First-principles data

- orthorhombic Cs<sub>2</sub>RhO<sub>2</sub> in Immm: r²SCAN (remark: the magnetic order is undecided) net magnetic moment 0.20 μB per atom
- monoclinic Mg<sub>2</sub>Be<sub>2</sub>TeSe<sub>3</sub> in C2: HSE net magnetic moment 0.00 μB per atom
- rhombohedral KCuNb<sub>2</sub>S<sub>4</sub> in R3m: r²SCAN net magnetic moment 0.00 μB per atom
- tetragonal GdPdN in P4/nmm: GGA-PBE net magnetic moment 2.31 μB per atom
- cubic BaSrAlRuO<sub>6</sub> in F-43m: r²SCAN net magnetic moment 0.00 μB per atom
- trigonal EuTa<sub>2</sub>O<sub>6</sub> in P-31m: GGA-PBE net magnetic moment 0.78 μB per atom
- tetragonal Mn<sub>2</sub>FeSi in P4/nmm: r²SCAN net magnetic moment 0.35 μB per atom
- hexagonal SrFeOSe in P6<sub>3</sub>mc: r²SCAN+rVV10 net magnetic moment 0.00 μB per atom
- Sr2BC3N3 in Pm: r²SCAN net magnetic moment 0.00 μB per atom
- monoclinic K<sub>3</sub>SrTlSn<sub>3</sub> in Cc: r²SCAN net magnetic moment 0.00 μB per atom
- trigonal CoMnSe<sub>2</sub> in P-3m1: r²SCAN+rVV10 net magnetic moment 0.50 μB per atom
- RbCuZrTe3 in Cmcm: r²SCAN net magnetic moment 0.00 μB per atom